We ran rev-vdW-DF2 on an ordered monolayer of the thiol C6H5F9S (R-SH → RS* + H*, R = 1H,1H,2H,2H-perfluorohexyl, H* on a surface anion) on bare rutile SnO2(110) (1.86 molecules per nm², 2 per cell) (remark: not checked against measurements; sensitive to the slab's thickness) and found that its ΔE_rxn per molecule (vs uncoated surface + gas, negative if favourable) is -2.35 eV and its grafting energy per unit area from the vapour onto the ungrafted surface (negative = favourable) is -4.4 eV/nm².
When an ordered monolayer of the phosphonic acid C8H19O3P (R-PO(OH)2 → RPO3H* + ½ H2, R = octyl) on theta-TaN(0001) terminated by Ta (3.84 molecules per nm², 2 per cell) is calculated with r2SCAN+rVV10 on rev-vdW-DF2 geometries (remark: not checked against measurements; the uncoated surface has a lower, rebuilt form; a head's P has sunk onto the metal, so it's no plain phosphonate; a packing that reacted further is lower, so the layer may not last; a proton has passed between the heads, so the equation gives their average form), the ΔE_rxn per molecule (vs uncoated surface + gas, negative if favourable) is -4.00 eV.
We ran optB88-vdW on rev-vdW-DF2 geometries on an ordered monolayer of the phosphonic acid C11H25O3P (R-PO(OH)2 → RPO3H* + H*, R = undecyl, H* on a surface anion) on clean rutile TiO2 (110) surface (3.49 molecules per nm², 2 per cell) (remark: not checked against measurements; sensitive to the slab's thickness; protons moved, so the layer isn't quite the equation's product) and found that its ΔE_rxn per molecule (vs uncoated surface + gas, negative if favourable) is -3.70 eV.
When an ordered monolayer of the thiol C2H6S (R-SH → RS* + ½ H2, R = ethyl) on bare (110) surface of RuAl (3.99 molecules per nm², 1 per cell) is calculated with r2SCAN+rVV10 on rev-vdW-DF2 geometries (remark: not checked against measurements; r2SCAN+rVV10's magnetism here may be an artefact), the ΔE_rxn per molecule (vs uncoated surface + gas, negative if favourable) is -2.39 eV and the WF of the uncoated surface is 4.81 eV.
When an ordered monolayer of the alcohol C18H38O (R-OH → RO* + ½ H2, R = octadecyl) on bare (110) surface of NiAl (3.46 molecules per nm², 2 per cell) is calculated with BEEF-vdW on rev-vdW-DF2 geometries (remark: not checked against measurements), the ΔE_rxn per molecule (vs uncoated surface + gas, negative if favourable) is -1.96 eV and the WF of the uncoated surface is 4.89 eV.
When an ordered monolayer of the alcohol C10H5F17O (R-OH → RO* + ½ H2, R = 1H,1H,2H,2H-perfluorodecyl) on bare Ir(111) (3.14 molecules per nm², 2 per cell) is calculated with BEEF-vdW on rev-vdW-DF2 geometries (remark: not checked against measurements; a thicker slab probably binds a little more strongly), the ΔE_rxn per molecule (vs uncoated surface + gas, negative if favourable) is -0.55 eV.
When an ordered monolayer of the thiol C12H23F3S (R-SH → RS* + ½ H2, R = 12,12,12-trifluorododecyl) on pristine Pt(111) (3.75 molecules per nm², 1 per cell) is calculated with BEEF-vdW on rev-vdW-DF2 geometries (remark: not checked against measurements), the ΔE_rxn per molecule (vs uncoated surface + gas, negative if favourable) is -2.01 eV and the WF of the uncoated surface is 5.91 eV.
When an ordered monolayer of the thiol C8H18S (R-SH → RS* + ½ H2, R = octyl) on pristine Pd(111) (5.09 molecules per nm², 1 per cell) is calculated with rev-vdW-DF2 (remark: not checked against measurements; r2SCAN+rVV10's magnetism here may be an artefact), the ΔE_rxn per molecule (vs uncoated surface + gas, negative if favourable) is -2.03 eV, the grafting energy per unit area from the vapour onto the ungrafted surface (negative = favourable) is -10.3 eV/nm² and the WF of the uncoated surface is 5.57 eV.
When an ordered monolayer of the sulfonic acid C8H18O3S (R-SO3H → RSO3* + H*, R = octyl, H* on a surface anion) on bare (110) surface of RuO2 (5.1 molecules per nm², 2 per cell) is calculated with rev-vdW-DF2 (remark: not checked against measurements; r2SCAN+rVV10's magnetism here may be an artefact; not every molecule is bonded to the surface; protons moved, so the layer isn't quite the equation's product; without spin, though the layer may be magnetic), the ΔE_rxn per molecule (vs uncoated surface + gas, negative if favourable) is -2.52 eV and the grafting energy per unit area from the vapour onto the ungrafted surface (negative = favourable) is -12.9 eV/nm².
When an ordered monolayer of the phosphonic acid C4H11O3P (R-PO(OH)2 → RPO3* + H2, R = butyl) on pristine Cu(111) (5.21 molecules per nm², 2 per cell) is calculated with r2SCAN+rVV10 on rev-vdW-DF2 geometries (remark: not checked against measurements; the molecules pull a cation off the surface, and may etch it), the ΔE_rxn per molecule (vs uncoated surface + gas, negative if favourable) is -1.04 eV.
We ran r2SCAN+rVV10 on rev-vdW-DF2 geometries on an ordered monolayer of the thiol C11H22S (R-SH → RS* + ½ H2, R = undec-10-enyl) on pristine Ag(111) (3.97 molecules per nm², 2 per cell) (remark: not checked against measurements; without the metal adatoms that real thiolates bind) and found that its ΔE_rxn per molecule (vs uncoated surface + gas, negative if favourable) is -1.69 eV.
We ran rev-vdW-DF2 on an ordered monolayer of the amine C6H7N (R-NH2 → RNH2*, R = phenyl) on pristine Ti(0001) (3.85 molecules per nm², 2 per cell) (remark: not checked against measurements; r2SCAN+rVV10's magnetism here may be an artefact; not every molecule is bonded to the surface; a ring has leant over, and binds through its carbons; without spin, though the layer may be magnetic) and found that its ΔE_rxn per molecule (vs uncoated surface + gas, negative if favourable) is -2.38 eV and its grafting energy per unit area from the vapour onto the ungrafted surface (negative = favourable) is -9.2 eV/nm².
When an ordered monolayer of the aminosilane C8H21NSi (O-H* + R-SiMe2(NMe2) → O-SiMe2R* + HNMe2, R = butyl) on hydroxylated wurtzite ZnO(0001), with 5.6 bridging OH per nm² (2.22 molecules per nm², 2 per cell) is calculated with r2SCAN+rVV10 on rev-vdW-DF2 geometries (remark: not checked against measurements; the polar slab has an unscreened field), the ΔE_rxn per molecule (vs uncoated surface + gas, negative if favourable) is -1.22 eV.
When an ordered monolayer of the thiol C11H25NS (R-SH → RS* + ½ H2, R = 11-aminoundecyl) on bare (100) surface of TiN (3.74 molecules per nm², 1 per cell) is calculated with rev-vdW-DF2 (remark: not checked against measurements), the ΔE_rxn per molecule (vs uncoated surface + gas, negative if favourable) is -2.06 eV, the grafting energy per unit area from the vapour onto the ungrafted surface (negative = favourable) is -7.7 eV/nm² and the WF of the uncoated surface is 3.20 eV.
We ran r2SCAN+rVV10 on rev-vdW-DF2 geometries on an ordered monolayer of the silanetriol C6H3F5O3Si (O-H* + R-Si(OH)3 → O-Si(OH)2R* + H2O, R = pentafluorophenyl) on 4H-polytype SiC(0001) with every topmost Si atom bearing one OH (3.49 molecules per nm², 2 per cell) (remark: not checked against measurements; on the hexagonally stacked one of this polytype's two terraces; the silanes aren't cross-linked) and found that its ΔE_rxn per molecule (vs uncoated surface + gas, negative if favourable) is -0.51 eV.
When an ordered monolayer of the carboxylic acid C5H10O2 (R-COOH → RCOO* + ½ H2, R = butyl) on pristine Al(111) (4.15 molecules per nm², 2 per cell) is calculated with optB88-vdW on rev-vdW-DF2 geometries (remark: not checked against measurements; a thicker slab binds a little more weakly), the ΔE_rxn per molecule (vs uncoated surface + gas, negative if favourable) is -2.29 eV.